DFT results

DFT (r2SCAN) gives AgAlSi3O8 in P-1 a net magnetic moment μ of 0.0 μ_B/atom.
DFT (r2SCAN) predicts that Hf6Ni7Al16 in Fm-3m has a net magnetic moment μ of 0.0 μ_B/atom.